Simulation summary

* VReB2 in Amm2: phonons alone in r2SCAN, at 300 K r2SCAN electron mean free path at room temperature 5.2 nm
* gamma-Nb$_{4}$N$_{3}$ in I4/mmm, No. 139: phonons alone in r2SCAN, at 300 K r2SCAN electron mean free path at room temperature 3.4 nm
* Ti$_{5}$HgB$_{8}$ in P$\bar{6}$m2, No. 187: phonons alone in r2SCAN, at 300 K r2SCAN electron mean free path at room temperature 17.5 nm
* MgNiGe in P4/nmm, No. 129: phonons alone in r2SCAN, at 300 K r2SCAN electron mean free path at room temperature 6.0 nm
* Nd2SbO in P4/nmm: phonons alone in r2SCAN, at 300 K r2SCAN electron mean free path at room temperature 5.2 nm
* ZrTi$_{2}$B$_{6}$ in P6/mmm, No. 191: phonons alone in r2SCAN, at 300 K r2SCAN electron mean free path at room temperature 38.0 nm
* ScAlGe in Cmcm, No. 63: phonons alone in r2SCAN, at 300 K r2SCAN electron mean free path at room temperature 11.3 nm
* PrNi2 in Fd-3m: phonons alone in r2SCAN, at 300 K r2SCAN electron mean free path at room temperature 8.5 nm
* Sm$_{3}$Ni$_{2}$B$_{2}$N$_{3}$ in I4/mmm, No. 139: phonons alone in r2SCAN, at 300 K r2SCAN electron mean free path at room temperature 6.3 nm
* MAX-phase Hf$_{2}$AlC: phonons alone in r2SCAN, at 300 K r2SCAN electron mean free path at room temperature 11.5 nm
* NdZn$_{4}$ in Cmcm, No. 63: phonons alone in r2SCAN, at 300 K r2SCAN electron mean free path at room temperature 6.1 nm
* LiAuSb in F-43m: phonons alone in r2SCAN, at 300 K r2SCAN electron mean free path at room temperature 9.7 nm
* DyCuAl$_{3}$ in I4mm, No. 107: phonons alone in r2SCAN, at 300 K r2SCAN electron mean free path at room temperature 16.8 nm
* Sc$_{8}$N$_{7}$ in Fm$\bar{3}$m, No. 225: phonons alone in r2SCAN, at 300 K r2SCAN electron mean free path at room temperature 14.5 nm
* tetragonal Ni4 P2 Tb1 in No. 136: phonons alone in r2SCAN, at 300 K r2SCAN electron mean free path at room temperature 3.7 nm
* SrPtSb in P-6m2: phonons alone in r2SCAN, at 300 K r2SCAN electron mean free path at room temperature 6.3 nm
* LiCuSi in P63/mmc: phonons alone in r2SCAN, at 300 K r2SCAN electron mean free path at room temperature 7.5 nm
* CaCo$_{2}$Si$_{2}$ in I4/mmm, No. 139: phonons alone in r2SCAN, at 300 K r2SCAN electron mean free path at room temperature 14.7 nm
* Dy$_{2}$IrAu in Fm$\bar{3}$m, No. 225: phonons alone in r2SCAN, at 300 K r2SCAN electron mean free path at room temperature 8.4 nm
* PdAs$_{3}$ in Im$\bar{3}$, No. 204: phonons alone in r2SCAN, at 300 K r2SCAN electron mean free path at room temperature 4.2 nm
* Sc3HfAs4 in Pm-3m: phonons alone in r2SCAN, at 300 K r2SCAN electron mean free path at room temperature 12.6 nm
* Mg$_{2}$PtHg in Fm$\bar{3}$m, No. 225: phonons alone in r2SCAN, at 300 K r2SCAN electron mean free path at room temperature 11.3 nm
* Ti$_{4}$GeB$_{4}$N in R3m, No. 160: phonons alone in r2SCAN, at 300 K r2SCAN electron mean free path at room temperature 7.8 nm
* Ti$_{2}$NbWC$_{4}$ in P2/m, No. 10: phonons alone in r2SCAN, at 300 K r2SCAN electron mean free path at room temperature 3.2 nm
* Ti4Ag9C3 in P-3m1: phonons alone in r2SCAN, at 300 K r2SCAN electron mean free path at room temperature 18.6 nm
* SrCo$_{2}$Al$_{9}$ in P6/mmm, No. 191: phonons alone in r2SCAN, at 300 K r2SCAN electron mean free path at room temperature 28.0 nm
* V$_{5}$W$_{5}$Si$_{6}$ in Cm, No. 8: phonons alone in r2SCAN, at 300 K r2SCAN electron mean free path at room temperature 1.8 nm
* SmNiZn$_{2}$ in Cmcm, No. 63: phonons alone in r2SCAN, at 300 K r2SCAN electron mean free path at room temperature 5.4 nm
* LiNi$_{2}$Si in Fm$\bar{3}$m, No. 225: phonons alone in r2SCAN, at 300 K r2SCAN electron mean free path at room temperature 13.7 nm
* Bi$_{3}$Po$_{2}$Te$_{2}$ in R$\bar{3}$m, No. 166: phonons alone in r2SCAN, at 300 K r2SCAN electron mean free path at room temperature 3.3 nm
* Hf$_{4}$Ni$_{3}$CuSn$_{4}$ in P$\bar{4}$3m, No. 215: phonons alone in r2SCAN, at 300 K r2SCAN electron mean free path at room temperature 13.2 nm
* ScHf$_{3}$Be$_{4}$Ge$_{4}$ in P$\bar{3}$m1, No. 164: phonons alone in r2SCAN, at 300 K r2SCAN electron mean free path at room temperature 12.6 nm